Computed values

When a surface Co atom (bonded to 9 Co, and to C and Co of the adsorbate; level with the adsorbate-free surface's top heavy atom; one of 2 alike) beside intact adsorbed CoCp(CO)2 on bare Co(0001) (coverage 1.19 per nm²) is calculated with RPBE ΔSCF on r2SCAN+rVV10 geometries (remark: its lab check passed, but had no case like this; its calibration, in a metal, may not carry over; about the mean of a spin-split line), the Co 2p3/2 core-level binding energy (CLBE, Fermi-level reference, aligned to one measured peak) is 778.24 eV.